Compound; Symmetry; System; Method; Remark; Result
Au₂ZnF₈; P2₁/c, monoclinic; S dopant on a F site (S_F), Wyckoff 4e, x = 0.44, y = 0.7, z = 0.28; r2SCAN with HSE06 band edges; -; "number of unpaired electrons in the +2 charge state 1; number of unpaired electrons in the +1 charge state 2; number of unpaired electrons in the 0 charge state 1; number of unpaired electrons in the -1 charge state 0.00"
BiSiTe3; R-3; Br on Te's site; r2SCAN+rVV10 with HSE06 band edges; -; "number of unpaired electrons in the +1 charge state 0.00; number of unpaired electrons in the 0 charge state 1; number of unpaired electrons in the -1 charge state 0.00"
Sr2RhTaO6; I4/m; V on Rh's site; r2SCAN with HSE06 band edges; -; "number of unpaired electrons in the +2 charge state 0.00; number of unpaired electrons in the +1 charge state 1; number of unpaired electrons in the 0 charge state 2; number of unpaired electrons in the -1 charge state 3"
B-Ta₂O₅; C2/c, monoclinic; Cl dopant on an O site (Cl_O), Wyckoff 4e, x = 0, y = 0.1, z = 0.25; r2SCAN with HSE06 band edges; further charges may be stable; "number of unpaired electrons in the +1 charge state 0.00; number of unpaired electrons in the 0 charge state 1"
Zr2ON2; P1; interstitial Zr; r2SCAN with HSE06 band edges; further charges may be stable; "number of unpaired electrons in the +4 charge state 0.00; number of unpaired electrons in the +3 charge state 1; number of unpaired electrons in the +2 charge state 0.00; number of unpaired electrons in the +1 charge state 1; number of unpaired electrons in the 0 charge state 0.00"
Nb₃CuO₈; P2₁/c, monoclinic; Nb on the Cu site (Nb_Cu); r2SCAN with HSE06 band edges; further charges may be stable; "number of unpaired electrons in the +4 charge state 0.00; number of unpaired electrons in the +3 charge state 1; number of unpaired electrons in the +1 charge state 1; number of unpaired electrons in the 0 charge state 0.00"
C₂₀H₁₄O₂; P1̄, triclinic; H vacancy defect (Vac_H), 2i site at (0.46, 0.85, 0.29); r2SCAN+rVV10 with HSE06 band edges; -; "number of unpaired electrons in the +1 charge state 0.00; number of unpaired electrons in the 0 charge state 1; number of unpaired electrons in the -1 charge state 0.00"
AlF₃; Cmcm, orthorhombic; O dopant on a F site (O_F), Wyckoff 4c, x = 0, y = 0.03, z = 0.25; r2SCAN with HSE06 band edges; -; "number of unpaired electrons in the +1 charge state 2; number of unpaired electrons in the 0 charge state 1; number of unpaired electrons in the -1 charge state 0.00"